Calculated properties

DFT-r2SCAN gives Au4Rh4Mn5Si (No. 65) (remark: the magnetic order is undecided) a maximum local moment m_max of 4.06 μ_B, a magnetization of 0.00 T, an abs(P(EF)) of 0.00 % and an energy advantage of parallel spin alignment over the best alternative arrangement of -62 meV per magnetic atom. HSE06, as a correction to r²SCAN+rVV10 gives the (010) surface of Zn3TeO4F4 (P2/c) (remark: about 0.3 eV more on a face of like energy) an ionization potential from the HSE06 hybrid functional of 8.85 eV and an EA (HSE06) of 5.37 eV. DFT-r2SCAN predicts that Pt17Ge9 (No. 8) has a theoretical density of 15.90 g/cm3, a signed distance to the hull of all other phases (positive above) of 60 meV per atom, a cohesive energy (E_coh) of 5.43 eV atom⁻¹ and a density of states at the Fermi energy of 0.19 per eV per atom. DFT-r2SCAN gives t-HfO2(201) surface an E_surf of 1.40 J/m2. the study of a defect (r²SCAN+rVV10, against HSE06's band edges) gives a Ge-for-As substitution (Ge_{As}) in chalcopyrite CdSiAs2 a ΔHf of the defect at EF = E_VBM + Eg/2 in its most favorable growth limit of 0.69 eV. r²SCAN+U predicts that Mo11La12O36 (No. 1) has a formation energy of -2.96 eV atom⁻¹. DFT-r2SCAN predicts that CuSi5(P2O7)6 (P-1) has a cell volume per atom of 11.5 Å³ per atom. DFT-PBEsol gives Al4Rb5Si4 (No. 65) a rigidity modulus of 4 GPa and a Young's modulus E of 10 GPa. DFT-r2SCAN predicts that Co2IrGe3As3 (Pc) has a rigidity modulus of 84 GPa and a Young's modulus E of 209 GPa. r²SCAN+rVV10 predicts that W2TeSe3 (R3m) has a formation energy of -0.47 eV atom⁻¹. DFT-r2SCAN gives Pt3W (No. 139) a formation energy of -0.25 eV atom⁻¹. DFT-r2SCAN gives Cu9Mg16Si2 (No. 149) (spin-restricted) a cell volume per atom of 16.9 Å³ per atom. DFT-r2SCAN gives Ta3GeSi5 (No. 5) a formation energy of -0.40 eV atom⁻¹. DFT-r2SCAN predicts that Mg11HgB18O39 (P3m1) has an incompressibility of 181 GPa. PBEsol, with faces that a learned potential relaxed and DFT didn't predicts that Cu4NaSb (No. 216) (face: (1 0 0)) has an E_form of a 5 nm particle from MLFF-relaxed slabs not re-relaxed in DFT of 0.126 eV atom⁻¹. DFT-r2SCAN predicts that SnCu2SrSe4 (No. 40) has a theoretical density of 5.38 g/cm3, a signed distance to the hull of all other phases (positive above) of 28 meV per atom and a cohesive energy (E_coh) of 3.70 eV atom⁻¹. DFT-r2SCAN predicts that AlRuCoSi (No. 4) has a maximum local moment m_max of 0.85 μ_B, a magnetization of 0.00 T, an abs(P(EF)) of 0.00 % and an energy advantage of parallel spin alignment over the best alternative arrangement of -13 meV per magnetic atom. r²SCAN+rVV10 gives GaIr2Mg3LiGe (No. 164) a formation energy of -0.46 eV atom⁻¹. DFT-HSE06 predicts that AlCd2LiS4 (No. 4) has a theoretical minimum direct band gap of 2.97 eV. DFT-r2SCAN gives SnGaY2 (No. 11) a theoretical density of 5.92 g/cm3, a signed distance to the hull of all other phases (positive above) of 8 meV per atom, a cohesive energy (E_coh) of 4.41 eV atom⁻¹ and a density of states at the Fermi energy of 0.65 per eV per atom. DFT-r2SCAN gives Zr7C3Se6 (No. 12) a signed distance to the hull of all other phases (positive above) of 36 meV per atom and a density of states at the Fermi energy of 0.26 per eV per atom. DFT-r2SCAN gives Al2Sr2C2O (No. 166) a cell volume per atom of 15.0 Å³ per atom. DFT-r2SCAN gives BiHoBa2O6 (No. 148) a formation energy of -2.70 eV atom⁻¹. DFT-r2SCAN gives Ir2CuKO6 (No. 162) (remark: the magnetic order is undecided) a magnetic moment per atom of 0.40 μB/atom. G0W0 from r²SCAN predicts that CdLi2Cl4 (No. 227) has a theoretical fundamental band gap from G₀W₀ of 6.63 eV. HSE06+D3 gives ordered Ga0.5Al0.5Sb (No. 122) a theoretical minimum direct band gap of 1.63 eV, a theoretical energy gap including spin-orbit interaction of 1.26 eV, a theoretical density of 5.07 g/cm3 and a signed distance to the hull of all other phases (positive above) of 5 meV per atom. DFT-r2SCAN predicts that MgGe28MoTe6Se24 (No. 1) has a rigidity modulus of 17 GPa and a Young's modulus E of 41 GPa. DFT-HSE06 predicts that PbCa15O16 (No. 229) has a cell volume per atom of 14.1 Å³ per atom. DFT-r2SCAN predicts that HfAl2MgN4 (No. 166) has a theoretical density of 5.88 g/cm3, a signed distance to the hull of all other phases (positive above) of 173 meV per atom and a cohesive energy (E_coh) of 5.80 eV atom⁻¹. an optimally tuned hybrid with spin-orbit coupling predicts that Zn9Ge8Ta2O30 (No. 148) has a theoretical Eg of 5.31 eV. DFT-r2SCAN gives AlLi2F5 (No. 63) a magnetic moment per atom of 0.00 μB/atom. r²SCAN+rVV10 gives Bi5MoNa6Rb11Cl (No. 157) a theoretical density of 3.59 g/cm3, a signed distance to the hull of all other phases (positive above) of 248 meV per atom and a cohesive energy (E_coh) of 1.86 eV atom⁻¹.